{"formula": "Ti2Ir3CuSi4", "sg": "P-4m2", "xc": "PET-OMat-S (machine-learned potential)", "remark": "without LO-TO splitting", "highest zone-center phonon frequency [cm-1]": 444}
{"formula": "Cu2In2S3Te", "sg": "C2", "case": "at 1 GPa", "xc": "PBEsol", "volume [Å³/atom]": 22.4}
{"formula": "Ge3TeSeS4", "case": "nanosheet, lattice fixed to that of Sn3TeSeS4", "xc": "PBEsol", "remark": "doubtful", "electron affinity [eV]": 5.80}
{"formula": "CdCu2SiSe2Te2", "sg": "C2", "case": "uniaxial strain ε = -3% along [001]", "xc": "mBEEF", "calculated band gap [eV]": 0.84}
{"formula": "Ga2In2S5Se", "sg": "C2", "xc": "vdW-DF-cx", "calculated band gap [eV]": 0.00}
{"formula": "ReVMo2Te8", "sg": "Imm2", "case": "(010) biaxial strain, ε = -2%", "xc": "r2SCAN+rVV10", "volume [Å³/atom]": 24.8}
{"formula": "BiPd6Ti", "sg": "P4/mmm", "xc": "PBEsol", "volume [Å³/atom]": 15.6}
{"formula": "Bi3S4", "sg": "R-3m", "case": "+1.6% biaxial strain in (0001), no Poisson relaxation", "xc": "vdW-DF-cx", "density of states within about 0.2 eV of the Fermi level [states/eV per atom]": 0.331}
{"formula": "α-nitrogen (N)", "case": "uniaxial strain ε = -2.4% along [110]", "xc": "rev-vdW-DF2", "mean electron effective mass [m_e]": 1.73}
{"formula": "CoFe2Ge", "sg": "F-43m", "case": "uniaxial strain ε = +2% along [001]", "xc": "WC", "density of states within about 0.2 eV of the Fermi level [states/eV per atom]": 0.466, "mean Fermi velocity [10⁵ m/s]": 3.810, "spin polarisation near the Fermi level [%]": 32.87, "largest spin moment on one atom [μB]": 2.600}
{"formula": "InZrSc5Sn", "sg": "Amm2", "xc": "r2SCAN+rVV10", "remark": "doubtful: it includes the strain energy of another functional's geometry", "formation energy [eV/atom]": -0.41}
{"formula": "W2HfSe4Te2", "sg": "P3m1", "xc": "rVV10", "formation energy [eV/atom]": -0.40}
{"formula": "MoSrS3", "sg": "Pm-3m", "case": "at a pressure of 4.5 GPa", "xc": "BEEF-vdW", "volume [Å³/atom]": 20.9}
{"formula": "Au2Na2SeS5", "sg": "C2", "xc": "HSE06", "calculated smallest direct gap [eV]": 2.689}
{"formula": "MnFe8Pd3", "sg": "Pmmm", "xc": "PBEsol", "lattice constant a [Å]": 4.037, "lattice constant b [Å]": 4.059, "lattice constant c [Å]": 9.171, "density [g/cm³]": 9.070, "mean distance to the nearest neighbour [Å]": 2.519}
{"formula": "B5PAs2Sb2", "sg": "I-4m2", "xc": "PET-OMAD-S+D3(BJ) (machine-learned potential)", "formation energy [eV/atom]": 0.11}